crystal, case, theory, remark, result
a-In–Ga–Zn–O with cation ratio In:Ga:Zn = 2:1:3, "Zn atom (bonded to 4 O; 3.56 Å from the defect) at an O vacancy holding two H (charge 0; as two H on metals; the missing O was bonded to 1 Ga and 3 Zn; nearest metals Zn at 1.9 Å, Zn at 2.0 Å, Zn at 2.5 Å, Ga at 3.2 Å and Zn at 3.3 Å)", LAK on r2SCAN geometries, such values missed their lab check; a learned potential made the glass, ⁶⁷Zn NMR quadrupolar coupling parameter C_Q 19.4 MHz
a-In–Ga–Zn–O with cation ratio In:Ga:Zn = 1:1:4, "Zn atom (bonded to 4 O and 1 H; to 4 O without the defect; 2.04 Å from the defect) at an O vacancy with one H 4.2 Å away (charge -1; as H on metal; the missing O was bonded to 1 In and 3 Zn; the metals nearest to the vacant site are Ga at 1.5 Å, In at 1.8 Å, Zn at 2.5 Å, Zn at 2.6 Å and Zn at 3.3 Å)", r2SCAN, "such values missed their lab check; a learned potential made the glass; metals trap two of the electrons, and in HSE06 such forms are almost never as stable as charge +1", ⁶⁷Zn NMR quadrupolar coupling parameter C_Q 19.5 MHz; electric-field-gradient (EFG) asymmetry η 0.25
amorphous oxide of Ga and Zn in the atomic ratio 1:5, "Zn atom (bonded to 5 O; 3.72 Å from the defect) at an O vacancy (charge 0; the missing O was bonded to 1 Ga and 3 Zn; nearest metals Zn at 1.5 Å, Zn at 1.6 Å, Zn at 1.6 Å, Ga at 2.6 Å and Zn at 3.2 Å)", HSE06 on r2SCAN geometries, such values missed their lab check; a learned potential made the glass, ⁶⁷Zn NMR quadrupolar coupling parameter C_Q -9.2 MHz
amorphous Ga-Zn oxide (Ga:Zn = 1:1), "Zn atom (bonded to 4 O at 1.94 to 2.01 Å), defect-free, quenched sample 7", LAK on r2SCAN geometries, such values missed their lab check; a learned potential made the glass, ⁶⁷Zn NMR quadrupolar coupling parameter C_Q 11.5 MHz
a-In–Ga–Zn–O with cation ratio In:Ga:Zn = 3:2:1, "Zn atom (bonded to 5 O at 1.96 to 2.47 Å), defect-free quenched configuration #4", r2SCAN with semicore states, such values missed their lab check; a learned potential made the glass, ⁶⁷Zn NMR quadrupolar coupling parameter C_Q 13.5 MHz
a-In–Ga–Zn–O with cation ratio In:Ga:Zn = 1:3:2, "Zn atom (neighbours O at 1.95, 1.97, 1.98 and 2.13 Å; nearest metal Ga at 2.95 Å; 2.15 Å from the defect) at interstitial H (charge +1; as a hydroxyl; nearest metals Zn at 2.2 Å, Zn at 2.4 Å, In at 2.6 Å, Zn at 2.6 Å and Ga at 2.9 Å)", HSE06 on r2SCAN geometries, "such values missed their lab check; a learned potential made the glass; the sign means little, as η is near 1", ⁶⁷Zn NMR quadrupolar coupling parameter C_Q 20.2 MHz; electric-field-gradient (EFG) asymmetry η 0.99
amorphous oxide of In and Zn in the atomic ratio 1:1, "Zn atom (bonded to 4 O; 2.94 Å from the defect) at an O vacancy (charge +2; the missing O was bonded to 2 In and 2 Zn; nearest metals Zn at 2.4 Å, In at 2.5 Å, Zn at 2.7 Å, In at 2.8 Å and Zn at 2.9 Å)", r2SCAN, "such values missed their lab check; a learned potential made the glass; the sign means little, as η is near 1", ⁶⁷Zn NMR quadrupolar coupling parameter C_Q -22.0 MHz; electric-field-gradient (EFG) asymmetry η 0.96
amorphous oxide of In and Zn in the atomic ratio 1:2, "Zn atom (bonded to 4 O; 4.00 Å from the defect) at interstitial H (charge -1; as H on metal; nearest metals Zn at 1.6 Å, In at 2.2 Å, Zn at 2.4 Å, Zn at 3.1 Å and In at 3.3 Å)", r2SCAN, such values missed their lab check; a learned potential made the glass; usually not the lowest form at this charge, ⁶⁷Zn NMR quadrupolar coupling parameter C_Q -14.5 MHz; electric-field-gradient (EFG) asymmetry η 0.44